First-principles data

crystal; case; theory; remark; result
H3O⁺-mediated Zr–O bond hydrolysis in Zr(OH)3–OZr(OH)3 (ZrO2 cluster model) in aqueous solution; 6 further explicit waters, etchant at 1 mol/L, hydrolysis; LC-ωPBE-D3(BJ)/SMD//B3LYP-D4; "this method missed its lab check; the change with temperature is unreliable; the metal has fewer neighbors than in many solids, so may react far more easily than its film; the metal may hold too few waters; ωB97M-V's barriers on metals are below measured ones; forms with a further bridge, which can be much lower, were left out"; "log10 of the Eyring rate per bond in s⁻¹ (80 °C, 1 mol/L of etchant) 3.1; log10 of the Eyring rate per bond in s⁻¹ (160 °C, 1 mol/L of etchant) 4.9"
HF2⁻-induced Si–Si cleavage of SiF3-SiH2SiH3 in water (cluster model for Si); 3 further explicit waters, etchant at 1 mol/L, associative path; r2SCAN-D4/SMD//B3LYP-D4; "this method missed its lab check; the change with temperature is unreliable"; log10 of the Eyring rate per bond in s⁻¹ (80 °C, 1 mol/L of etchant) 5.9
neutral aqueous hydrolysis of Si(GeH3)(OH)2–GeH3 (a cluster mimicking SiGe) at the Si–Ge bond; 6 further explicit waters, in pure water, associative path; r2SCAN-D4/SMD//B3LYP-D4; "this method missed its lab check; the change with temperature is unreliable; ωB97M-V's barriers for Ge and SiGe are far above those from measured etch rates"; "log10 of the Eyring rate per bond in s⁻¹ (80 °C, in pure water) 2.7; log10 of the Eyring rate per bond in s⁻¹ (160 °C, in pure water) 2.5"
aqueous-phase Si–O bond scission in the SiO2 cluster model Si(OSiH3)2(OH)-OH by HO2⁻ without O–O cleavage in the anion; 3 further explicit waters, etchant at 1 mol/L, associative path; ωB97M-V/C-PCM//B3LYP-D4; "this method missed its lab check; the change with temperature is unreliable"; log10 of the Eyring rate per bond in s⁻¹ (80 °C, 1 mol/L of etchant) 2.7
Si–Si bond cleavage in the SiGe cluster model Si(OH)3-Si(GeH3)3 by HF2⁻ in aqueous solution; 3 further explicit waters, etchant at 1 mol/L, associative path; LC-ωPBE-D3(BJ)/SMD//B3LYP-D4; "this method missed its lab check; the change with temperature is unreliable"; log10 of the Eyring rate per bond in s⁻¹ (80 °C, 1 mol/L of etchant) 2.4
the aqueous cleavage of the W-O bond of WO2(OH)-OWO2OH (a cluster model of WO3) by H3PO4; 6 further explicit waters, etchant at 1 mol/L, a path on which the metal first binds the new group; PBE0-D3(BJ)/SMD//B3LYP-D4; "this method missed its lab check; the change with temperature is unreliable; the vibrations don't confirm a saddle; the metal has fewer neighbors than in many solids, so may react far more easily than its film; the metal may hold too few waters; ωB97M-V's barriers on metals are below measured ones; forms with a further bridge, which can be much lower, were left out"; "log10 of the Eyring rate per bond in s⁻¹ (80 °C, 1 mol/L of etchant) 7.2; log10 of the Eyring rate per bond in s⁻¹ (160 °C, 1 mol/L of etchant) 8.2"
OH⁻-induced Si–Si cleavage of SiH(SiH3)2-SiH3 in water (cluster model for Si); no further explicit waters, etchant at 1 mol/L, associative path; PBE0-D3(BJ)/SMD//B3LYP-D4; "this method missed its lab check; the change with temperature is unreliable; with so few waters the barrier may be far off"; log10 of the Eyring rate per bond in s⁻¹ (80 °C, 1 mol/L of etchant) 6.9
aqueous cleavage of the Hf-N bond of Hf(NH2)3-NHHf(NH2)3 (a cluster model of a nitrogen-rich nitride of Hf) by H2O2 (keeping its O-O bond); 3 further explicit waters, etchant at 1 mol/L, a path on which the metal first binds the new group; ωB97M-V/SMD//B3LYP-D4; "this method missed its lab check; the change with temperature is unreliable; rough, as its top isn't a saddle; the metal has fewer neighbors than in many solids, so may react far more easily than its film; the metal may hold too few waters; ωB97M-V's barriers on metals are below measured ones; forms with a further bridge, which can be much lower, were left out"; log10 of the Eyring rate per bond in s⁻¹ (80 °C, 1 mol/L of etchant) 5.1